| Formula | Space group | Functional | Single-crystal elastic constant C33 [GPa] | Single-crystal elastic constant C44 [GPa] | Poisson's ratio νH in the Hill approximation | Speed of sound (longitudinal, polycrystalline) [km s⁻¹] | Isotropic aggregate VS [km s⁻¹] | Debye temperature ΘD from the average sound velocity [K] |
|---|---|---|---|---|---|---|---|---|
| tetragonal TaPd4 | I4/m, tetragonal | PBEsol | 294.0 | 113.2 | 0.344 | 4.944 | 2.410 | 327.6 |